{"formula": "InP", "sg": "F-43m", "case": "Si on P's site at the P core of the perfect 60° dislocation, Burgers vector 1/2⟨110⟩, line along ⟨110⟩, glide plane (111), core structure: glide set, with a 5/7 ring and a single period, one defect per 16.7 Å of line", "xc": "dielectric-dependent r²SCAN hybrid on r²SCAN geometries", "remark": "the same calculation in r2SCAN missed its lab check in Si; includes the potential of a charged line, which depends on the cell", "binding energy to the dislocation, positive if they attract, Fermi level 63% of the way up the gap, charge +1 at the core and -1 in the bulk [eV]": 1.20}
{"formula": "amorphous GaZnO_x (Ga/Zn = 1/2)", "case": "Zn atom (with a share of the trapped electrons; neighbours O at 1.89 and 1.99 Å; nearest metal Zn at 2.41 Å; 4.13 Å from the defect) at interstitial H (charge -1; as a hydroxyl; nearest metals Ga at 2.4 Å, Ga at 2.6 Å, Zn at 2.6 Å, Zn at 2.8 Å and Zn at 3.0 Å)", "xc": "LAK on r²SCAN geometries", "remark": "such values missed their lab check; a learned potential made the glass; metals trap two of the electrons, and in HSE06 such forms are almost never as stable as charge +1", "nuclear quadrupole coupling constant C_Q of ⁶⁷Zn [MHz]": 48.4, "electric field gradient asymmetry parameter": 0.41}